DFT results

r2SCAN meta-GGA predicts that HfTiMoCu (P4mm) has a B_0 of 147 GPa.
r2SCAN meta-GGA gives InVSc2C (P4/mmm) a B_0 of 114 GPa.
r2SCAN+rVV10 gives Ca2SbAs2 (P4/mbm) a B_0 of 56 GPa.
r2SCAN meta-GGA predicts that W2V2TaSi10 (I4/mmm) has a B_0 of 206 GPa.